- niobium trialuminide [I4/mmm], D022 structure, in uniaxial strain normal to (100), lateral lattice held: DFT-r2SCAN (remark: past the first instability in r2SCAN) deformation energy ΔE at 18% strain in tension 317.5 meV per atom, deformation energy ΔE at 21% strain in tension 408.5 meV per atom, deformation energy ΔE at 24% strain in tension 502.8 meV per atom, deformation energy ΔE at 27% strain in tension 597.1 meV per atom, deformation energy ΔE at 30% strain in tension 689.3 meV per atom
- gallium monoarsenide [F-43m], periodically ordered alloy containing 1 Cd_Ga per 8 Ga lattice sites, neutral Ga7CdAs8 cell of symmetry F-43m, in shear on (111) along [11-2], other stresses relaxed: DFT-r2SCAN energy increase ΔE relative to the unsheared crystal at 21% shear strain 74.9 meV per atom, energy increase ΔE relative to the unsheared crystal at 24.5% shear strain 99.4 meV per atom, energy increase ΔE relative to the unsheared crystal at 28% shear strain 125.9 meV per atom, energy increase ΔE relative to the unsheared crystal at 31.5% shear strain 154.0 meV per atom, energy increase ΔE relative to the unsheared crystal at 35% shear strain 183.2 meV per atom, energy increase ΔE relative to the unsheared crystal at 38.5% shear strain 212.6 meV per atom
- indium monoarsenide [F-43m], in compression along [100], other stresses relaxed: DFT-r2SCAN deformation energy (24% compressive strain) 184.2 meV per atom, deformation energy (26% compressive strain) 209.2 meV per atom, deformation energy (28% compressive strain) 234.6 meV per atom, deformation energy (30% compressive strain) 260.1 meV per atom
- platinum dialuminide [Fm-3m], fluorite-type structure, in uniaxial strain normal to (100), lateral lattice held: DFT-r2SCAN deformation energy ΔE at 1.2% strain in tension 1.5 meV per atom, deformation energy ΔE at 3% strain in tension 8.7 meV per atom, deformation energy ΔE at 6% strain in tension 32.9 meV per atom, deformation energy ΔE at 9% strain in tension 70.4 meV per atom, deformation energy ΔE at 12% strain in tension 119.3 meV per atom, deformation energy ΔE at 15% strain in tension 178.1 meV per atom
- cadmium(II) telluride [F-43m], in compression along [100], other stresses relaxed: DFT-r2SCAN deformation energy (24% compressive strain) 101.8 meV per atom, deformation energy (26% compressive strain) 116.6 meV per atom, deformation energy (28% compressive strain) 132.8 meV per atom
- Ag3Sn [Pmmn], D0a structure, axes b < c < a, in shear on (010) along [100], other stresses relaxed: DFT-r2SCAN energy increase ΔE relative to the unsheared crystal at 1.4% shear strain 0.4 meV per atom, energy increase ΔE relative to the unsheared crystal at 3.5% shear strain 2.3 meV per atom, energy increase ΔE relative to the unsheared crystal at 7% shear strain 9.0 meV per atom, energy increase ΔE relative to the unsheared crystal at 8.8% shear strain 13.6 meV per atom, energy increase ΔE relative to the unsheared crystal at 9.6% shear strain 16.3 meV per atom, energy increase ΔE relative to the unsheared crystal at 10.5% shear strain 19.0 meV per atom
- zirconium oxide [Pca2₁], polar orthorhombic structure, axes b < c < a, in shear on (001) along [010], other stresses relaxed: DFT-r2SCAN energy increase ΔE relative to the unsheared crystal at 1.4% shear strain 0.6 meV per atom, energy increase ΔE relative to the unsheared crystal at 3.5% shear strain 3.7 meV per atom, energy increase ΔE relative to the unsheared crystal at 5.2% shear strain 8.4 meV per atom, energy increase ΔE relative to the unsheared crystal at 6.1% shear strain 11.3 meV per atom, energy increase ΔE relative to the unsheared crystal at 7% shear strain 14.7 meV per atom, energy increase ΔE relative to the unsheared crystal at 8.8% shear strain 22.6 meV per atom
- molybdenum [Im-3m], periodically ordered alloy containing 1 Pt_Mo per 16 Mo lattice sites, neutral Mo15Pt cell of symmetry Pm-3m, in tension along [100], other stresses relaxed: DFT-r2SCAN deformation energy ΔE at 12.5% strain in tension 174.1 meV per atom, deformation energy ΔE at 15% strain in tension 222.7 meV per atom